Calculated properties

## Bi(NMe2)3 adsorbed on bare Cu(111), non-dissociative adsorption, θ = 0.67 nm⁻²
r2SCAN+rVV10 results
remark: partly dissociated, with a bond stretched by over 18%; at best metastable, as a reacted form is lower in r2SCAN+rVV10
d_min(Bi_ads-Cu_surf): 2.71 Å
d_min(N_ads-Cu_surf): 2.00 Å
largest change in Bi-N bond length on adsorption: 0.388 Å
largest change in C-N bond length on adsorption: 0.014 Å